Simulation summary

tetragonal AgRuLa₂C (space group P4/mmm) was studied in r2SCAN, where its calculated bandgap equals 0.0 eV.

Within HSE06, monoclinic RuCuBr₆ (space group C2/m) is found to have a calculated bandgap of 1.4 eV.

tetragonal CuNa₄KO₂Se (space group P4/mmm) was studied in HSE06, where its calculated bandgap equals 2.8 eV.

Within HSE06, rhombohedral Pb₂RaP₂ (space group R-3m) is found to have a calculated bandgap of 0.4 eV.